Computed values

Within HSE12s, Mo3W2S2Se8 (Cm, #8) is found to have a calculated band gap of 1.32 eV.